- Mn$_{3}$Pd intermetallic [P$\bar{6}$m2]: GGA-PBEsol (remark: doubtful) enthalpy of formation 0.10 eV/atom